Task: estimate the rev-vdW-DF2 result for Si₂H₆* → SiH₃SiH₂* + H* on Mo(110) precovered with 8.0 O/nm² (lateral cell area: 1.12 nm²) (remark: the layer rearranges into a higher form than its reference, and a lower one may exist).
Answer: Si-H distance in the transition state (breaking bond) 1.72 Å, magnitude of the transition state's imaginary frequency (rigid slab) 139 cm-1, net Bader charge on the adsorbate in the transition state -0.71 e and zero-point correction to the forward barrier -0.03 eV

Task: estimate the rev-vdW-DF2 result for SiH₂CH₃* → SiHCH₃* + H* on Co/Si-terminated CoSi(100).
Answer: Si-H distance in the transition state (breaking bond) 2.21 Å, magnitude of the transition state's imaginary frequency (rigid slab) 240 cm-1, net Bader charge on the adsorbate in the transition state 0.04 e and zero-point correction to the forward barrier -0.08 eV